| Formula | Space group | Method | Remark | Result | experiment |
|---|---|---|---|---|---|
| VMnBa₂O₆ | Fm3̄m, no. 225 | PBE+U | - | highest spin magnetic moment among all atomic sites 4.040 μ_B | - |
| HfSrI₂ | P3̄m1, no. 164 | DFT (r2SCAN) | - | computed VBM–CBM gap 0.00 eV | - |
| 21R-silicon carbide | R3m, no. 160 | GFN1-xTB (tight binding) | - | directional harmonic mean hole mass ⟨1/m_h*⟩⁻¹ 0.917 m_0 | SiC (4H, P63mc): hole mass = 1 m_e (300 K) |
| PbZnS2 | I4/mcm | DFT (PBE) | - | E_form -0.51 eV atom⁻¹ | - |
| Li2O | Fm-3m | PBE0 | - | computed E_g (direct) 7.534 eV | - |
| Zn₂SeTe | R3̄m, no. 166 | DFT (PBEsol) | - | E_form -0.27 eV atom⁻¹ | - |
| HgI | P63mc | DFT (LDA) | doubtful: it includes the strain energy of another functional's geometry | total energy with respect to the I4/mmm structure 286.2 meV atom⁻¹ | - |
| barium dititanate | C2/m, no. 12 | DFT (PBE) | - | a-axis length 17.04 Å; unit-cell edge length b 3.906 Å; c-axis lattice parameter 9.663 Å; calculated density 4.976 g/cm³; average nearest-neighbor distance 1.989 Å; β (conventional cell) 102.9 ° | BaTi2O5 (monoclinic, C2): density = 5.2 g/cm³ (single crystal) |